compound; space group; system; theory; result
Nb5Ge3; I4/mcm; -0.5% biaxial strain in the (100) plane; PET-MAD-S 1.6 (machine-learned potential); "strain energy 0.940 meV per atom; average in-plane stress (tensile positive) -1.775 GPa"
In4GaSb5; I-4; [001]–[100] shear strain: +6.75%; r2SCAN; "strain energy 14.73 meV per atom; stress in shear 2.090 GPa"
Ag4Al3; I4mm; -1.2% equibiaxial strain in (001); r2SCAN; "strain energy 2.201 meV per atom; average in-plane stress (tensile positive) -1.903 GPa"
Co3Pd4Ni; Pmm2; -1% uniaxial deformation along [010]; EAM (force field); "strain energy 0.742 meV per atom; longitudinal stress in uniaxial tension (+) or compression (−) -1.804 GPa"
InSe; -; sheet, +1.6% uniaxial strain along a shortest lattice vector, other dimensions held; r2SCAN; "strain energy 1.533 meV per atom; in-plane uniaxial stress (+ tensile, − compressive) 0.891 N/m"
wolfram (W); Im-3m; -2.25% uniaxial deformation along [111]; GFN1-xTB (tight binding); "strain energy 12.54 meV per atom; longitudinal stress in uniaxial tension (+) or compression (−) -11.57 GPa"
IrSn4; Ccce; -1.2% equibiaxial strain in (010); PBEsol; "strain energy 3.457 meV per atom; average in-plane stress (tensile positive) -2.014 GPa"
wurtz-stannite CZGeSe; -; +1.6% (100) biaxial strain, out-of-plane dimension fixed; r2SCAN; "strain energy 5.167 meV per atom; average in-plane stress (tensile positive) 2.403 GPa"